First-principles data

compound; symmetry; system; functional; remark; formation energy (EF = Eg/2) [eV]; equilibrium charge state for a mid-gap Fermi level [e]
Cu2O; Pn-3m; Al on Cu's site, with the pure elements as reservoirs; rev-vdW-DF2 with HSE06 band edges; not checked against measurements; -0.98; 1